First-principles data

| Crystal | Symmetry | Case | Method | Remark | Result |
|---|---|---|---|---|---|
| TaMoS3Se | P3m1 | Bi substituting for S (site 1 of 3), 1 in 12 | r2SCAN+rVV10 | doubtful: it includes the strain energy of another functional's geometry | ΔE_sub 2.6 eV |
| Co2FeSe4 | C2/m, No. 12 | - | PET-OMat-S (machine-learned potential) | - | heat of formation -0.3 eV/atom |